Computed values

formula, symmetry, system, method, computed E_g [eV], lab value
KNa2Sb, "Fm-3m, cubic", "+1.6% equibiaxial strain in (001), other strain components zero", GLLB-SC, 2.34, unstrained KNa2Sb (Fm-3m): band gap 1.0 eV